| formula | symmetry | functional | remark | result |
|---|---|---|---|---|
| Al3 As1 B1 P3 | Pmm2, #25 | r²SCAN | doubtful | hole effective mass (harmonic mean over directions) 0.325 m_0 |
| Cd3 Mg1 Se1 Te3 | Pm, #6 | LDA | - | hole effective mass (harmonic mean over directions) 0.160 m_0 |
| Al1 Ga1 Hg1 S2 Se1 Te1 | P1, #1 | r²SCAN | - | hole effective mass (harmonic mean over directions) 0.402 m_0; highest Γ-point phonon frequency of the simulation cell 436.6 cm⁻¹; ΔE$_{mix}$ vs. P1 HgGaAlS$_3$Se and P1 HgGaAlTe$_3$Se 11.94 meV per atom |
| Cs2HgSiSe4 | I-42m | GGA-PBEsol | - | hole effective mass (harmonic mean over directions) 0.684 m_0; Voigt–Reuss–Hill shear modulus 8.52 GPa; Hill-averaged Young's modulus 22.58 GPa; C11 35.04 GPa; C12 12.39 GPa |
| magnesium molybdate | Cmcm, #63 | optPBE-vdW | - | hole effective mass (harmonic mean over directions) 1.458 m_0; Voigt–Reuss–Hill shear modulus 41.34 GPa; Hill-averaged Young's modulus 101.5 GPa; Poisson's ratio from the Hill-averaged bulk and shear moduli 0.227; isotropic aggregate V$_P$ 5.556 km/s |
| Pb3 S3 Se1 Sn1 | Cm, #8 | r²SCAN | doubtful: the cells may differ in a second way, such as a distortion that only some of them made, so their differences needn't come from the stated change | hole effective mass (harmonic mean over directions) 0.139 m_0 |
| I3 Rb2 Tl1 | Immm, #71 | r²SCAN | doubtful | hole effective mass (harmonic mean over directions) 1.139 m_0 |
| Be1 Cd2 Hg1 Te4 | I-42m, #121 | TASK | - | hole effective mass (harmonic mean over directions) 0.266 m_0 |